Simulation summary

Task: estimate the r2SCAN result for orthorhombic Sc$_7$SiS$_5$ (Cmcm).
Answer: orbital-resolved DOS at E$_F$ for Sc 3d (eV⁻¹ per Sc atom) 0.99, orbital-resolved DOS at E$_F$ for Si 3p (eV⁻¹ per Si atom) 0.098 and orbital-resolved DOS at E$_F$ for S 3p (eV⁻¹ per S atom) 0.060

Q: What does r²SCAN+rVV10 give for rhombohedral LaCo (R$\bar{3}$m)?
A: The volume-normalized absorption cross section of a small nanosphere in water (400–700 nm) is 14 μm²/μm³ and the volume-normalized absorption cross section of a small nanosphere in water (700–1350 nm) is 4.7 μm²/μm³.

Task: estimate the r2SCAN result for 6H-perovskite Ba$_3$GdRu$_2$O$_9$.
Answer: calculated direct band gap 0.59 eV

Task: estimate the r2SCAN result for Y2Fe5C4 (Fmmm).
Answer: interband contribution to ε$_2$ at 3 eV 15 and interband contribution to ε$_2$ at 5 eV 9.1

Q: What does r2SCAN give for orthorhombic La$_2$Ni$_9$Si (Cmmm)?
A: The μ_0M_s is 0.10 T and the degree of spin polarisation at the Fermi energy is -49 %.

Task: estimate the r²SCAN+rVV10 shifted to the HSE06 gap result for rhombohedral BaSrSbI (R3m).
Answer: n$_{⊥c}$ (λ = 589 nm) 3.05 and refractive index n in the crystallographic c direction at λ = 589 nm 2.86

Q: What does r²SCAN+rVV10 shifted to the HSE06 gap give for MnH₃C₇O₃ (P-1, No. 2)?
A: The refractive index n (λ → ∞) is 1.91, the ε$_{inf}$ is 3.64, the refractive index n (λ = 589 nm) is 1.97, the long-wavelength refractive-index anisotropy is 0.147, the Δn at 589 nm is 0.194 and the Abbe number V$_d$ is 19.

Task: estimate the r2SCAN result for tetragonal Pt$_3$CuBe$_2$ (P4/mmm).
Answer: mean Bader charge on platinum atoms -1.21 e, mean Bader charge on copper atoms 0.36 e and mean Bader charge on beryllium atoms 1.64 e

Q: What does r2SCAN give for Pt2NiSn (P4/mmm)?
A: The interband contribution to ε$_2$ at 3 eV is 13 and the interband contribution to ε$_2$ at 5 eV is 7.5.

Q: What does r2SCAN give for cubic YMnRh$_2$ (Fm$\bar{3}$m)?
A: The Y local moment is -0.09 μB, the Mn local moment is 4.13 μB and the Rh local moment is 0.40 μB.

Task: estimate the r2SCAN result for monoclinic Ni$_2$RhPt$_8$ (C2/m).
Answer: ρλ product along the least favorable axis 11.9 ×10⁻¹⁶ Ω m² and degree of spin polarization of the current 2 %

Task: estimate the HSE06 result for PbPdUO6 (P-31c).
Answer: calculated direct band gap 2.42 eV, calculated band gap in the presence of spin-orbit coupling 2.33 eV and calculated SOC-corrected minimum direct gap 2.35 eV

Task: estimate the r2SCAN result for tetragonal NbPd$_5$Al (P4/mmm).
Answer: cell volume per atom 16 A^3/atom

Task: estimate the r²SCAN+rVV10 result for trigonal Rb$_2$PtAs$_2$S$_6$ (P$\bar{3}$).
Answer: formation energy per atom -0.7 eV/atom

Task: estimate the r2SCAN result for tetragonal ScMg$_2$SnC (P4/mmm).
Answer: number of 2p electrons per carbon atom in filled states 4.0 and mean energy of the filled carbon 2p states measured from the Fermi level -2.26 eV

Q: What does r2SCAN give for tetragonal Ba$_2$AuZn$_4$Al$_3$ (P$\bar{4}$m2)?
A: The ρλ product along the least favorable axis is 31.0 ×10⁻¹⁶ Ω m².